Task: estimate the G0W0@r2SCAN result for Mg5Se4S (Immm).
Answer: calculated G₀W₀ gap 3.62 eV